Simulation summary

underdense amorphous InGaZnO4 of density 5.24 g/cm³, O atom (neighbours Zn at 2.00 Å (which has 4 O), Zn at 2.02 Å (4 O), Zn at 2.08 Å (4 O), In at 2.15 Å (5 O); 2.62 Å from the defect) at interstitial H (charge -1; as H on metal; nearest metals Zn at 1.8 Å, In at 1.9 Å, Zn at 2.7 Å, Ga at 2.7 Å and In at 2.8 Å)
functional: HSE06 ΔSCF on r²SCAN geometries
remark: not checked against measurements; a learned potential made the glass; usually not the lowest form at this charge; includes a lasting rearrangement of the glass; without the cell's charged background, about 0.2 eV higher per unit of positive charge
core-electron binding energy shift ΔCEBE of O 1s from the O mean in the defect-free film: -0.75 eV